Calculated properties

At the HSE06 hybrid DFT level, MgCd<sub>3</sub>S<sub>2</sub>TeSe (space group Pm) (on the lattice of MgZn3S2TeSe) shows a calculated direct band gap of 1.890 eV.